First-principles data

LAK on r²SCAN geometries predicts that a Ga atom (bonded to 4 O; 3.25 Å from the defect) at interstitial H (charge -1; as H on metal; nearest metals In at 1.8 Å, Ga at 2.7 Å, Zn at 2.9 Å, Ga at 2.9 Å and In at 2.9 Å) in a-InGaZnO4 model prepared by cooling at 3 K/ps (remark: such values missed their lab check; a learned potential made the glass; usually not the lowest form at this charge; includes a lasting rearrangement of the glass) has a NQCC C_Q for Ga-71 of 27.6 MHz.